Compound & Space group & Case & Method & Remark & Result \\
\hline
strontium thallium manganese oxide (SrTlMnO₄) & P2₁2₁2₁, #19 & - & r²SCAN & - & net magnetic moment μ 0.29 μB per atom \\
Pt₆GeSi₂ & P6̄, #174 & -2% uniaxial strain along [0001] & PET-OMat-S (machine-learned potential) & - & mean atomic volume 15.1 Å³ per atom \\
platinum disulfide & - & 2D sheet, +4% biaxial strain in its plane & r²SCAN & - & effective mass of electrons 0.42 m0 \\
HfSiC₂ & R3m, #160 & at 9 GPa & AM05 & - & calculated energy band gap 1.15 eV \\
AlB5P6 & Amm2 & at 1 GPa & PBE+D3(BJ) & - & mean atomic volume 15.8 Å³ per atom \\
indium gallium sulfide (InGaS₂) & P6̄m2, #187 & -2.25% uniaxial strain along [1-100], other dimensions held & vdW-DF-cx & - & mh* (harmonic average over directions) 0.355 m0 \\
BeCd₄Se₂Te₃ & Cm, #8 & -2% uniaxial strain along [001] & PET-OMAD-S+D3(BJ) (machine-learned potential) & - & E(ε) − E(0) 1.032 meV/atom; uniaxial tensile stress (negative in compression) -0.560 GPa \\
Mn₆AlBSb & P6̄, #174 & spins alternating (0001) planes & SCAN & doubtful: it includes the strain energy of another functional's geometry & energy difference ΔE with respect to the ferromagnetically initialised state -3.49 meV per Mn atom \\
intermetallic Zr₅CuPb₃ & P6₃/mcm, #193 & +1% biaxial strain in the (0001) plane & GGA-PBE & - & a-axis length 8.872 Å; c lattice constant 5.924 Å; calculated density 9.386 g/cc; mean nearest-neighbour distance 2.876 Å; minimum first-shell coordination distance d_min of Cu 2.723 Å; first-shell Cu bond distance (max.) 2.962 Å \\
rock-salt strontium selenide & - & - & GGA-PBE & - & ν (Hill average) 0.230; polycrystalline P-wave velocity 4.185 km s⁻¹; vt (polycrystal) 2.477 km s⁻¹; θD from the mean sound velocity 259.3 K \\
KH₂PO₃S & Cm, #8 & +3% biaxial strain in the (100) plane & HSE06@PBE & - & calculated Eg (direct) 5.912 eV \\
Zn₆S₃Te₂Se & P31m, #157 & - & GGA-PBE & - & bulk modulus 55 GPa \\
Ba₂SbNbO₆ & Amm2, #38 & - & MACE-MPA-0 (machine-learned potential) & - & ΔHf -2.55 eV atom⁻¹ \\
titanium tantalum aluminum carbide (TiTaAlC) & P3̄m1, #164 & P-3m1 order with 0% unlike pairs & GGA-PBEsol & - & mean atomic volume 13.9 Å³ per atom \\
LiBi6Se8 & R-3 & - & GFN1-xTB (tight binding) & - & bulk modulus 63 GPa \\
tungsten molybdenum nitride (WMoN₂) & P3m1, #156 & +3.6% uniaxial strain along [11-20] & GGA-PBEsol & - & a-axis length 2.839 Å; c lattice constant 11.33 Å; calculated density 12.64 g/cc; mean nearest-neighbour distance 2.141 Å; minimum first-shell coordination distance d_min of W 2.116 Å; first-shell W bond distance (max.) 2.243 Å \\